Computed values

Formula, Symmetry, Case, Method, WF [eV]
Sc3CoGe2(100) slab, Pnma, -, r²SCAN, 3.78
CuMg2IrO6, P21/c, (10-2) surface, r²SCAN, 5.79
Ta2WRu(110) slab, Fm-3m, -, r²SCAN, 4.71
Pd3Se4, R-3m, (0001) surface, r²SCAN, 5.98
Sc2CoZn(102) slab, P4/mmm, -, r²SCAN, 3.73
Pt3Sn2, Cmcm, (110) surface, r²SCAN, 4.51
ZrRhCu(210) slab, Pnma, -, r²SCAN, 4.26
Ti3AlO(010) slab, Cmcm, -, r²SCAN, 3.59
HfZn(210) slab, Pm-3m, -, r²SCAN, 4.05
ZrCuCd(001) slab, P4/nmm, -, r²SCAN, 3.56
BaPd3Ag2(21-31) slab, P6/mmm, -, r²SCAN, 3.82
LaNiRhGa2(112) slab, P4/nmm, spin polarization neglected, r²SCAN, 3.73
MgZr8(001) slab, Cmcm, -, r²SCAN, 4.10
TiGa2, I41/amd, (001) surface, r²SCAN, 4.11
Hf5Ge3, P63/mcm, (0001) surface, r²SCAN, 3.45
YNi6Ge4, R-3m, (11-23) surface, r²SCAN, 4.15
Ca3Au(010) slab, Pnma, -, r²SCAN, 2.73
ScPtAl(201) slab, Pnma, -, r²SCAN, 3.79
CoCu, R-3m, (0001) surface, r²SCAN, 4.94
A15 Mo3Si, Pm-3n, (221) surface, PBEsol, 4.26
Er2CuAl(211) slab, Fm-3m, -, r2SCAN+rVV10, 3.50
Ta4Pd3Te16, C2/m, (101) surface, r2SCAN+rVV10, 4.83
Pd5AgSn3(0001) slab, P63/mcm, -, RPBE, 4.15
LaPt2Al2, P4/nmm, (103) surface, r²SCAN, 3.84
half-Heusler YNiSb(100) slab, -, spin polarization neglected, r²SCAN, 3.35
TiMn2 Laves phase(21-30) slab, -, -, r²SCAN, 3.84
CsAu2Bi2, C2/m, (101) surface, r2SCAN+rVV10, 2.80
Mo3N2, R-3m, (10-17) surface, r2SCAN+rVV10, 4.27
Ta3SiS6(0001) slab, P63/mcm, -, r2SCAN+rVV10, 5.16
LiRh2As(331) slab, Fm-3m, -, r²SCAN, 3.83
Zr2W3Si4(101) slab, Pnma, -, r²SCAN, 3.99
Pd4Cu3, C2/m, (31-1) surface, r²SCAN, 5.02